Calculated properties

| crystal | space group | theory | formation energy [eV per atom] |
|---|---|---|---|
| Ac1 K2 La1 O4 | P2/m, No. 10 | PBEsol | -2.6 |